Relaxed structures from a DFT study of randomly placed Cu atoms on Hf sites in HfN (Fm-3m); 12.0 per 100 lattice sites, or 24% of the Hf sites

They can include metastable forms, forms that only their symmetry keeps from distorting, and reference structures, such as a clean host or a free molecule. Many lattices were held, and may come from another functional. Learned potentials proposed many of the starting structures, and made any amorphous part.

A periodic cell (25 Cu, 79 Hf and 104 N atoms), relaxed in PBEsol with the lattice free:
208
Lattice="-11.3193 0.0039 -6.7028 -4.5442 9.0329 8.9598 4.5518 9.0597 -8.9828" pbc="T T T"
Cu -6.939 8.655 -15.211
N -6.896 9.145 -13.252
Cu -4.45 9.632 -12.777
Hf -8.968 6.853 -11.291
N -9.009 4.651 -11.232
N 0.034 9.041 -11.214
N -6.918 11.296 -11.192
N -6.773 6.831 -11.114
Hf -4.45 6.752 -11.094
Hf -2.292 9.034 -11.147
Hf -6.591 9.073 -11.146
N -9.077 13.547 -11.124
N -4.476 8.937 -11.014
Cu -3.676 11.152 -10.23
Hf -9.083 4.551 -9.068
N -6.848 13.571 -9.067
N -6.898 4.515 -8.997
N -9.084 6.791 -9.003
N -4.742 6.825 -9.016
Hf -9.131 9.01 -8.977
Hf -0.009 9 -8.958
N 2.28 9.023 -8.999
N -2.067 9.069 -8.959
N -9.103 11.307 -8.997
Hf -6.74 6.791 -8.904
Cu -4.033 8.773 -8.899
N -6.973 9.062 -8.939
Hf -6.838 11.297 -8.947
Hf -9.045 13.628 -8.897
N -4.812 11.512 -8.805
Cu -4.873 4.78 -8.668
Cu -2.932 6.421 -8.565
Cu -1.764 11.06 -8.466
Cu -10.347 15.985 -7.917
N -9.059 4.563 -6.882
Hf -2.196 13.45 -6.906
Hf -9.094 2.283 -6.776
N -6.786 2.278 -6.761
Hf -2.378 4.551 -6.757
Hf -0.051 6.708 -6.761
N 2.173 6.775 -6.752
Hf -2.356 8.9 -6.803
N -0.005 8.901 -6.768
Hf 2.302 9.03 -6.751
N -4.524 9.176 -6.775
N 2.447 11.184 -6.778
Cu -7.467 14.265 -6.759
N -11.252 2.394 -6.747
N -4.555 4.376 -6.69
Hf -6.788 4.518 -6.694
N -6.935 6.774 -6.717
N -2.178 6.768 -6.684
N -9.116 8.984 -6.73
Hf -6.571 8.95 -6.685
N -6.838 11.13 -6.743
Hf -9.067 11.222 -6.734
Hf -4.559 11.325 -6.743
N -9.165 13.38 -6.738
N -4.402 13.615 -6.73
Hf -11.345 4.597 -6.629
Hf -9.13 6.762 -6.611
N -2.437 11.314 -6.646
N -11.43 15.683 -6.461
Cu -4.673 6.321 -6.351
Cu -9.139 16.894 -5.793
Cu -4.022 8.641 -4.751
N -9.011 2.221 -4.702
N -11.362 9.156 -4.656
N -2.082 4.379 -4.562
Hf 0.078 4.491 -4.577
Cu -2.859 6.22 -4.604
N 0.157 6.794 -4.557
Hf -0.065 9.055 -4.606
N -2.151 9.202 -4.555
Hf -6.77 11.347 -4.565
Hf 2.173 11.294 -4.575
Hf -9.067 13.59 -4.568
N -2.288 13.584 -4.644
Hf -6.849 15.832 -4.565
N -4.528 2.146 -4.515
Hf -11.188 2.193 -4.473
Hf -6.879 2.299 -4.498
N -11.185 4.351 -4.494
N -6.911 4.496 -4.482
Hf -6.799 6.684 -4.492
N -8.965 6.928 -4.494
Hf -9.153 9.052 -4.482
N -6.934 9.099 -4.511
N 2.24 9.071 -4.514
N -9.067 11.317 -4.483
Hf -2.268 11.375 -4.502
N -4.573 11.454 -4.499
N -11.294 13.473 -4.489
Hf -4.493 13.638 -4.514
Hf -0.051 13.567 -4.497
N -4.519 15.843 -4.491
Cu -12.127 5.975 -4.419
N -4.75 6.866 -4.386
Hf -11.367 11.301 -4.448
N -0.037 11.306 -4.446
N -6.794 13.573 -4.426
N -8.92 15.681 -4.358
Cu -4.884 4.471 -4.213
Cu -10.858 16.218 -4.213
Cu -9.091 3.974 -3.87
Cu -11.439 8.32 -2.964
Hf -2.301 4.571 -2.353
Hf -9.172 6.829 -2.364
N -2.302 6.766 -2.403
Hf -0.13 6.759 -2.401
Hf -2.344 8.934 -2.374
N -6.767 11.298 -2.353
N -9.067 13.552 -2.352
N -6.665 2.243 -2.334
N -2.236 2.253 -2.29
Hf 0.042 2.299 -2.343
Hf -11.313 4.465 -2.325
N -0.006 4.54 -2.316
Hf -4.488 6.735 -2.323
N -6.855 6.76 -2.262
N -0.069 9.001 -2.332
N -8.966 9.068 -2.263
Hf -6.731 9.097 -2.317
N -2.285 11.186 -2.304
Hf -0.045 11.262 -2.254
Hf -4.544 11.363 -2.289
N -11.193 11.476 -2.262
N 0.135 13.365 -2.273
Hf -11.292 13.639 -2.277
N -4.631 13.573 -2.274
Cu -1.16 14.659 -2.252
N -6.768 15.845 -2.346
N -2.412 15.988 -2.287
Hf -4.518 2.34 -2.232
Hf -6.861 4.449 -2.194
N -4.563 4.499 -2.197
N -4.552 9.071 -2.207
Cu -12.852 10.563 -2.244
Hf -9.024 11.325 -2.235
Hf -4.569 15.766 -2.225
N -9.128 4.698 -2.094
N -11.343 6.618 -2.14
Hf -6.862 13.574 -2.116
N -4.308 2.047 -0.171
N -2.065 4.326 -0.246
N -13.499 6.794 -0.162
N 0.092 6.782 -0.2
Cu -3.636 5.343 -0.055
Hf -6.842 6.767 -0.059
N -4.707 6.936 -0.079
Hf -13.627 9.05 -0.081
Hf -9.07 9.024 -0.064
N -6.81 8.991 -0.066
Hf -0.073 8.971 -0.069
N -2.306 9.14 -0.082
Hf -11.354 11.302 -0.079
N -4.409 11.328 -0.062
Hf -2.224 11.375 -0.132
Hf -4.461 13.555 -0.057
Hf -2.18 2.227 0.029
Hf -9.17 4.515 0.03
N -7.02 4.663 -0.043
Hf -11.362 6.83 0.037
N -9.114 6.803 -0.023
Hf -4.564 9.134 -0.037
N -9.224 11.145 -0.049
N -13.606 11.329 -0.038
N -0.009 11.278 -0.011
Cu -7.543 12.003 0.035
N -6.571 13.632 -0.002
N -2.236 13.554 0.042
Hf -0.005 13.634 0.005
N -4.371 15.792 -0.039
Hf -2.173 15.834 -0.006
N -11.312 9.033 0.057
Cu -1.815 6.952 0.3
Cu -4.417 3.324 1.148
N -13.456 9.231 1.998
Hf -4.526 6.761 2.095
N -2.268 11.334 2.124
Hf -9.018 6.775 2.241
N -6.784 6.772 2.195
N -11.157 6.906 2.222
N -9.067 9.045 2.208
Hf -6.804 9.105 2.152
N -4.541 9.052 2.166
Hf -2.274 9.098 2.175
Hf -9.066 11.305 2.218
N -6.828 11.311 2.234
Hf -4.534 11.337 2.186
N -4.543 13.549 2.179
N -2.427 6.966 2.25
Hf -11.378 9.057 2.27
Hf -2.214 13.555 2.258
N -4.649 4.672 2.365
Cu -2.509 4.089 2.475
N -4.54 6.788 4.314
Hf -2.354 6.714 4.389
N -2.42 8.893 4.399
Hf -4.575 9.037 4.394
N -4.624 11.293 4.405
Hf -6.749 6.738 4.48
N -11.209 9.017 4.519
Hf -9.02 8.982 4.493
N -6.796 9.041 4.465
Hf -6.849 11.309 4.451
N -4.518 9.179 6.546
Hf -6.637 9.029 6.736

A periodic cell (25 Cu, 79 Hf and 104 N atoms), relaxed in PBEsol with the lattice free:
208
Lattice="-0.0281 -9.0076 9.0139 -4.527 9.0229 9.0434 -13.5085 -2.2605 -2.22" pbc="T T T"
N -9.139 -2.061 -0.127
N -13.5 -2.251 0.018
Hf -11.216 -2.221 0.035
Hf -4.512 -0.016 0.03
N -11.233 -0.004 0.119
N -2.251 -0.027 0.108
Cu -8.725 -2.492 1.737
N -8.989 0.075 2.111
Hf -11.117 -4.482 2.226
Hf -6.893 -4.42 2.164
Hf -4.502 -2.296 2.223
N -2.265 -2.278 2.243
Hf -6.781 -0.006 2.233
N -13.466 -4.515 2.292
Hf -13.553 -2.237 2.263
N -11.352 -2.246 2.283
Hf -0.022 -2.206 2.27
N -4.512 -0.116 2.272
N -13.515 -0.009 2.299
Hf -11.133 0.004 2.296
Hf -2.274 0.032 2.304
Hf -13.581 2.211 2.291
N -11.358 2.233 2.284
N -2.176 2.22 2.268
N -6.8 2.263 2.298
N -6.634 -2.239 2.397
N -9.013 -4.392 2.45
Cu -4.794 2.402 2.65
Cu -8.951 1.876 2.893
Cu -8.947 -0.822 3.762
N -13.472 -6.743 4.412
N -6.74 -4.475 4.37
N -11.355 0.007 4.388
N -6.65 0.016 4.372
Hf -11.215 -6.768 4.516
N -11.213 -4.508 4.53
Hf -4.499 -4.521 4.541
N -2.225 -4.513 4.509
N -13.468 -2.251 4.531
Hf -11.203 -2.263 4.485
Hf -2.254 -2.256 4.487
N -2.269 -0.026 4.541
Hf -11.228 2.199 4.544
N -13.53 2.276 4.477
N -11.282 4.398 4.541
N -2.283 4.391 4.547
Hf -13.445 -8.994 4.616
N -8.976 -6.772 4.637
Hf -6.73 -6.676 4.57
Hf -13.473 -4.545 4.562
Hf -8.971 -4.537 4.575
Hf -6.763 -2.279 4.589
N -4.523 -2.238 4.561
N -15.674 0.029 4.557
Hf -13.504 0.023 4.607
Hf -4.495 0.016 4.564
Hf -6.784 2.209 4.567
Hf -2.337 2.206 4.565
Hf -15.789 2.254 4.576
N -6.768 4.501 4.584
Hf -4.482 4.473 4.625
N -4.523 2.243 4.659
N -9.021 2.432 4.73
N -15.79 4.51 4.674
N -8.957 -2.403 4.758
Cu -10.695 -0.087 6.159
Cu -7.291 -0.04 6.172
N -4.256 -4.318 6.599
N -11.236 -2.333 6.635
N -13.516 4.678 6.633
N -13.374 -4.372 6.748
N -2.199 -2.227 6.682
N -13.679 -9.177 6.82
N -8.929 -8.969 6.765
Cu -12.206 -8.064 6.81
N -6.821 -6.871 6.788
Hf -8.961 -6.757 6.81
N -11.097 -6.617 6.777
N -2.077 -6.579 6.789
N -9.076 -4.496 6.838
Hf -13.537 -2.251 6.8
N -6.737 -2.235 6.829
N -4.358 -0.154 6.802
N -13.685 -0.132 6.782
Hf -2.234 0.002 6.772
Hf -15.85 0.086 6.814
Cu -12.757 1.486 6.821
Cu -5.113 1.627 6.818
Hf -9.029 2.126 6.821
N -15.852 2.276 6.823
N -11.139 2.434 6.825
N -6.905 2.36 6.843
N -9.042 4.52 6.814
Hf -6.715 4.497 6.811
Hf -11.325 4.568 6.764
N -4.492 4.639 6.817
Hf -18.021 6.74 6.812
N -15.79 6.669 6.846
N -6.754 6.686 6.845
N -11.265 6.778 6.846
Hf -11.248 -4.503 6.883
Hf -2.2 -4.443 6.919
Hf -4.573 -2.288 6.909
Hf -9.002 -2.157 6.872
Hf -15.708 4.461 6.865
Hf -9.039 6.746 6.867
Cu -14.012 -6.153 6.995
Cu -5.196 -5.878 6.986
N -9.007 -0.001 7.066
Cu -7.072 -4.224 7.246
Cu -15.682 -2.922 8.364
Cu -11.322 -1.618 8.428
Cu -13.47 3.887 8.372
Cu -11.784 6.23 8.837
N -4.554 -6.896 8.936
N -13.554 -2.291 8.867
N -2.275 0.167 8.864
Hf -13.49 -9.024 9.019
Hf -9.024 -8.956 9.016
Hf -2.367 -6.788 9.022
N -9.015 -6.693 8.961
N -8.915 -2.244 8.982
Hf -4.505 0.086 9.045
N -13.51 2.079 9.024
N -4.532 2.273 9.022
N -11.169 4.389 9.043
N -6.764 4.491 9.05
Hf -6.722 6.785 9.039
N -4.47 6.764 9.04
N -6.777 -8.861 9.055
N -13.558 -6.756 9.11
Hf -11.283 -6.813 9.072
Hf -6.712 -6.66 9.09
N -2.285 -4.679 9.05
N -11.296 -4.601 9.078
Hf -13.523 -4.469 9.084
N -4.658 -2.084 9.064
Hf -13.484 -0.085 9.094
N -15.612 0.184 9.058
Hf -11.358 2.237 9.073
N -9.05 2.216 9.075
Hf -6.716 2.217 9.078
Hf -15.688 2.311 9.058
Hf -8.972 4.521 9.059
Hf -4.563 4.471 9.051
N -15.827 4.556 9.097
N -8.912 6.767 9.082
N -15.76 -4.66 9.179
Hf -9.08 -4.515 9.173
N -6.88 -4.455 9.239
Cu -2.918 -2.857 9.161
Hf -6.754 -2.229 9.169
Hf -9.083 -0.049 9.185
N -6.774 0.007 9.189
N -11.267 0.109 9.297
Cu -4.509 -5.098 9.657
Cu -13.082 -2.19 10.733
Cu -9.448 -2.346 10.85
Cu -13.419 2.728 10.899
Cu -15.129 -3.649 11.096
N -13.472 -4.644 11.3
Hf -2.306 -4.543 11.325
Hf -11.263 -4.375 11.317
N -9.037 -4.437 11.343
N -13.521 -0.105 11.321
Hf -15.693 -0.023 11.262
Cu -3.67 1.449 11.302
N -15.844 2.284 11.328
N -11.232 2.348 11.334
Hf -9.082 2.307 11.305
N -6.878 2.26 11.328
N -9.038 4.516 11.308
Hf -6.719 4.456 11.275
N -4.495 4.616 11.291
Hf -6.827 -4.476 11.372
N -6.652 -2.228 11.373
Hf -4.384 -2.194 11.398
N -4.702 -0.084 11.366
Hf -6.836 0.019 11.359
N -9.059 0.091 11.41
N -4.528 -4.357 11.483
N -16.007 -2.055 11.494
Hf -11.309 -0.237 11.452
N -11.281 -2.289 11.554
Hf -13.602 -4.486 13.481
Hf -9.084 -4.385 13.517
Cu -11.714 -2.518 13.511
N -15.737 0.028 13.471
Hf -13.533 0.018 13.535
N -6.804 0.02 13.544
N -9.044 2.273 13.483
Hf -4.538 4.459 13.469
Hf -15.749 -2.209 13.563
Hf -6.822 -2.181 13.581
N -4.625 -2.211 13.615
Hf -9.051 -0.003 13.616
Hf -4.577 0.068 13.601
N -11.28 0.152 13.609
Hf -6.8 2.259 13.59
N -13.67 -2.19 13.702
N -4.539 2.296 13.661
N -8.917 -2.21 13.765
Hf -13.573 -2.16 15.841
Hf -4.527 -2.164 15.781
Hf -11.273 -0.023 15.823
Cu -7.861 1.104 15.815
N -9.177 -0.164 15.867
N -4.454 0.049 15.859
